Calculated properties

1. HZO (HfZrO4) (Pc), nearest-neighbor Si_Hf–H_i pair, polar orthorhombic phase, Hf and Zr in alternate (001) planes, charge 0, spin 1/2, about C1 symmetry, nucleus: Zr with 7 O at 2.09 to 2.31 Å, 3.3 Å from the atom with the most spin: PBEsol on HSE06 geometries (remark: this charge is never the stable one; the isotropic part is numerically unsure by about 3 MHz; the isotropic part lacks core polarization) a_iso(⁹¹Zr) -6.29 MHz
2. m-zirconia, nearest-neighbor C_O–Cl_O pair, charge -2, spin 1/2, on the O site with 4 Zr at a mean 2.21 Å and the O site with 3 Zr at a mean 2.09 Å, about C1 symmetry, nucleus: Zr with 6 O at 2.11 to 2.28 Å and 1 Cl at 2.41 Å, with the most spin: hybrid DFT (HSE06) (remark: hardly checked against measurements for such a metal; much of the isotropic part may be the PAW potential's error; the isotropic part is numerically unsure by about 3 MHz; the orbital term is left out, and may be large; the isotropic part lacks core polarization) a_iso(⁹¹Zr) 59.6 MHz